First-principles data

Calculations on CH₃NH₂ on the mixed cobalt/silicon-terminated CoSi₂ (110) surface with rev-vdW-DF2 yield a shortest bond from adsorbate N to surface Co of 2.08 Å, a C-H bond length within the adsorbate of 1.10 Å, a C-N bond length within the adsorbate of 1.48 Å and a N-H bond length within the adsorbate of 1.03 Å. With RPBE, we obtain for S at the coincidence interface of Rh(111) with Si-terminated 3C-SiC(111) (one solute atom per 0.75 nm², matched at 4:3 surface cells, rotated by 30°, SiC strained by 0.7% and 0.7%) (remark: not checked against measurements; an idealized interface, with no sites tried inside the SiC) a segregation energy from a substitutional site in bulk Rh (negative if bound) (most stable site) of -0.63 eV. Calculations on the gas-phase dissociative electron attachment e⁻ + Rh(OMe)3 → Rh(OMe)2 + OCH3⁻ with ωB97M-V//ωB97X-D3(BJ) (remark: not checked against measurements) yield a thermochemical threshold energy at 0 K of 0.56 eV. Calculations on dissociative electron attachment to gas-phase ReOCl yielding ReO⁻ + Cl with PBE0-D3(BJ)//ωB97X-D3(BJ) (remark: not checked against measurements) yield a thermochemical threshold energy at 0 K of 3.26 eV. Calculations on the O_N-Va_N associate in wurtzite aluminum nitride [P6₃mc, #186] (charge +1, spin 1/2, about Cs symmetry, nucleus: Al with 2 N at 1.88 Å and 1 O at 1.99 Å, with the most spin) with r2SCAN on HSE06 geometries yield a quadrupole coupling eQVzz/h of ²⁷Al of 14.8 MHz and a net spin on the atom (in its Voronoi cell) of 0.229 electrons. With r2SCAN ΔSCF on r2SCAN+rVV10 geometries, we obtain for a Cl atom (bonded to Si of the surface) of reacted ClF3 (split into Cl (on Si) and 3 × F (on Si)) on Cl–Si(100)(2×1) with one Si–Cl bond per dimer atom (areal coverage of 0.85 per square nanometer) (remark: not checked against measurements; other products may be lower) a core-level Cl 2p3/2 binding-energy shift (relative to Cl bonded to 3 F in gaseous ClF3) of -8.56 eV, an initial-state part of the Cl 2p3/2 shift (relative to Cl bonded to 3 F in gaseous ClF3) of -5.52 eV and a final-state (screening) part of the Cl 2p3/2 shift (relative to Cl bonded to 3 F in gaseous ClF3) of -3.04 eV. Calculations on an O atom (neighbours Ga at 1.85 Å (which has 4 O), Ga at 1.87 Å (3 O), Zn at 2.03 Å (4 O); 2.32 Å from the defect) at an O vacancy holding one H (charge -1; as H on metal; the missing O was bonded to 1 In, 1 Ga and 2 Zn; nearest metals Zn at 1.9 Å, Zn at 2.1 Å, In at 2.7 Å, Ga at 2.7 Å and Zn at 3.1 Å) in amorphous InGaZnO₄ with LAK on r2SCAN geometries (remark: such values missed their lab check; a learned potential made the glass; metals trap two of the electrons, and in HSE06 such forms are almost never as stable as charge +1) yield a quadrupole coupling C_Q of ¹⁷O of 5.39 MHz and a field-gradient asymmetry η of 0.30. With RPBE, we obtain for Co3/Ru(0001) (most stable structure located, not reacted with the substrate) (remark: the same calculation in r2SCAN+rVV10 missed its lab check) a binding energy per atom against isolated adatoms (positive if bound) of 0.25 eV, an energy to detach one atom as an isolated adatom of 0.63 eV, an energy per atom relative to the bulk metal of 0.56 eV and a binding energy per atom against free atoms (positive if bound) of 3.79 eV. With transition-state theory on rev-vdW-DF2//r2SCAN+rVV10, we obtain for the reaction Mo(PhEt)* + H2 → Mo(H2)* + PhEt (with further changes of bonds, with the co-reactant's H-H bond parted) on amorphous Si3N4 with 4.3 NH2 and 4.3 NH per nm², carrying the product of Mo(PhEt)2 → Mo(PhEt)* + PhEt (1.16 nm² surface unit cell, gas-phase pressure of 10 Pa) (remark: not checked against measurements; a lower path may exist; its edge-sharing tetrahedra may be unusually reactive; one patch of a glass that a learned potential made; other bonds change too; the precursor's own reaction is doubtful; the saddle covers only part of the step; the slab has a lower form) a log10 of the net rate per site in s⁻¹, ignoring competing reactions (150 °C) of -14.1, a log10 of the net rate per site in s⁻¹, ignoring competing reactions (250 °C) of -10.8, a log10 of the net rate per site in s⁻¹, ignoring competing reactions (350 °C) of -8.5 and a log10 of the net rate per site in s⁻¹, ignoring competing reactions (450 °C) of -6.8. With harmonic transition-state theory on rev-vdW-DF2, we obtain for the reaction Ir(cyclo[CCHCHCHCH])(CO)2* → Ir(CO)2* + cyclo[CCHCHCHCH]* on Si-terminated IrSi(011) (axes b < a < c) (remark: this method missed its lab check on barriers) a log10 of the forward rate constant in s⁻¹ (200 °C) of 5.3, a log10 of the forward rate constant in s⁻¹ (300 °C) of 6.8, a log10 of the forward rate constant in s⁻¹ (400 °C) of 7.9 and a log10 of the backward rate constant in s⁻¹ (300 °C, per site at unit coverages) of 4.2. Calculations on gaseous BHCl2 (name: dichloroborane) with B2GP-PLYP-D3(BJ)//ωB97X-D3(BJ) (remark: not checked against measurements) yield an adiabatic electron affinity of 0.18 eV and an anion vertical detachment energy of 1.19 eV. Calculations on an isolated He⁰–I⁰ atom pair (lowest electronic state found, unrestricted calculation) with scalar-relativistic r2SCAN yield a net number of unpaired spins (0.35 Å apart) of 1, a net number of unpaired spins (0.4 Å apart) of 1, a net number of unpaired spins (0.45 Å apart) of 1, a net number of unpaired spins (0.5 Å apart) of 1, a net number of unpaired spins (0.6 Å apart) of 1 and a net number of unpaired spins (0.7 Å apart) of 1.